Calculated properties

Ti₂NbV₂Fe (#12), under biaxial strain of -4.5% in the (100) plane
functional: PET-OMat-S (machine-learned potential)
V/N: 15 Å³/atom

Cu₂InScO₄ (#12)
functional: r2SCAN+rVV10
V/N: 13 Å³/atom